Formula; Symmetry; System; Functional; Remark; Result
ordered Ba₀.₅Sr₀.₅Ir; #26; -; DFT (LDA); doubtful: it includes the strain energy of another functional's geometry; formation energy -0.09 eV per atom
NbSeSH; #160; 1 + 1 superlattice; DFT (LDA); -; me* 0.61 m0
BaSrOTe; #129; 1 + 1 superlattice; SCAN; -; calculated electronic band gap 2.04 eV
Cu₄Ge₂Se₃S₃; #25; 1 + 1 superlattice; hybrid DFT (HSE06); doubtful; calculated electronic band gap 0.26 eV
Cu3FeSe4; P-43m; -; DFT (PBEsol); -; cell volume per atom 20.1 Å3/atom
CaCoAuSi₂; #119; -; DFT (PBEsol); -; cell volume per atom 16.4 Å3/atom
YCu₃AsP; #156; 1 + 1 superlattice; hybrid DFT (HSE06); doubtful: it includes the strain energy of another functional's geometry; formation energy -0.67 eV per atom
Re₂AlGaSi₂; #11; 2 + 2 superlattice; hybrid DFT (HSE06); doubtful; reciprocal of the direction-averaged inverse hole effective mass 0.273 m0